Computed values

Q: What does a search for surface states (r2SCAN) give for ZnSO4 in Pna21 (remark: may differ on a face or cut of like energy)?
A: The computed semilocal surface band gap is 4.57 eV.

Task: estimate the a search for surface states (r2SCAN) result for AgGaSi3H2Cl3 in P-1, triclinic.
Answer: computed semilocal surface band gap 2.40 eV

Q: What does a search for surface states (r2SCAN) give for BaGa4O7 in P-31c (remark: may differ on a face or cut of like energy)?
A: The computed semilocal surface band gap is 3.45 eV.

Q: What does a search for surface states (r2SCAN) give for BeGeN2 in Pbam, orthorhombic?
A: The computed semilocal surface band gap is 3.85 eV.

Q: What does a search for surface states (r2SCAN) give for LaAgO2 in R-3m?
A: The computed semilocal surface band gap is 2.93 eV.